At the r2SCAN+rVV10 level, Pb2CdS3 (C2/m, No. 12) shows a density of 7.17 g/cm³, an energy above competing phases of 29 meV/atom and a cohesive energy of 3.47 eV/atom.
According to r2SCAN meta-GGA, Cu3WO6 (Pa-3, No. 205) has a density of 6.66 g/cm³, an energy above competing phases of 32 meV/atom and a cohesive energy of 5.01 eV/atom. In the lab, it shows a density of 6620 kg/m³.
At the r2SCAN meta-GGA level, Na3Mg2SbO6 (C2/m) shows a density of 4.23 g/cm³, an energy above competing phases of -39 meV/atom and a cohesive energy of 4.44 eV/atom.
According to r2SCANh, Sr2CdGe3(PO4)6 (C2/c) has a density of 4.16 g/cm³ and an energy above competing phases of 14 meV/atom.
According to r2SCAN meta-GGA, TiPt6Bi (R-3m) (no spin) has a density of 17.10 g/cm³, a cohesive energy of 5.58 eV/atom and a states at Fermi level of 0.657 per eV per atom.
According to r2SCAN meta-GGA, CaYNiGa3 (Pmmn, No. 59) has a density of 5.40 g/cm³, an energy above competing phases of 15 meV/atom, a cohesive energy of 3.86 eV/atom and a states at Fermi level of 0.54 per eV per atom.
According to revTPSS, TaPt9Pb2 (P-3m1, No. 164) has a density of 19.89 g/cm³ and a states at Fermi level of 0.41 per eV per atom.
At the r2SCAN meta-GGA level, Pd3S2 (R32, No. 155) shows a density of 7.41 g/cm³, an energy above competing phases of 116 meV/atom, a cohesive energy of 3.90 eV/atom and a states at Fermi level of 0.36 per eV per atom.
At the r2SCAN meta-GGA level, NiPt2B (Pnma, No. 62) shows a density of 15.61 g/cm³, an energy above competing phases of 41 meV/atom, a cohesive energy of 5.76 eV/atom and a states at Fermi level of 0.58 per eV per atom.
According to r2SCAN meta-GGA, LiBTeO5 (Cc, No. 9) has a density of 4.82 g/cm³, an energy above competing phases of 6 meV/atom and a cohesive energy of 4.80 eV/atom.
According to r2SCAN meta-GGA, B2 CoGa (Pm-3m, No. 221) has a density of 9.17 g/cm³, an energy above competing phases of -10 meV/atom, a cohesive energy of 3.97 eV/atom and a states at Fermi level of 0.31 per eV per atom.
According to r2SCAN meta-GGA, La2OS (R-3m, No. 166) has a density of 6.42 g/cm³, an energy above competing phases of 83 meV/atom, a cohesive energy of 6.10 eV/atom and a states at Fermi level of 0.27 per eV per atom.